[Cr(NO3)(OH)(H2O)4]+ in water, octahedral, quartet, ligand bound by 1 O; ligand, in any protonation state: nitrate
functional: B3LYP-D4/C-PCM with 12 explicit outer waters
mean bond length from Cr to the ligand's O: 2.051 Å
mean bond length from Cr to hydroxide: 1.916 Å
mean bond length from Cr to water: 2.012 Å
number of hydrogen bonds donated to the outer waters: 8
number of hydrogen bonds accepted from the outer waters: 4